Calculated properties

| Compound | Symmetry | Functional | Result |
|---|---|---|---|
| Ru-Hg compound RuHg3 | Pm-3m | r²SCAN | mean atomic volume 18.6 Å³ per atom |
| Li2Nd2Ti3O10 | P21/c | r²SCAN | optical dielectric constant 4.95; lowest optical phonon frequency ω_opt(Γ) 23 cm⁻¹; highest Γ-point phonon frequency including LO–TO splitting 898 cm⁻¹; mean polar phonon frequency 85 cm⁻¹ |
| Na2LiSb | F-43m | GGA-PBE | net magnetic moment μ 0.00 μB/atom |
| palladium gallium silicide Pd2GaSi | Fm-3m | r²SCAN | mean atomic volume 14.2 Å³ per atom |